compound; case; functional; remark; thermodynamic transition level ε(+2/0) relative to the valence band maximum of amorphous Y2O3 [eV]
an O vacancy near the interface of amorphous Y2O3 on amorphous SiO2; 2.7 Å into the amorphous Y2O3 from interface 1, at a site bonded to 4 Y; TASK; "one site in one model; the defect moves or rebonds away from this site; a lower structure may be missing; the same calculation in HSE06 missed its lab check"; 3.85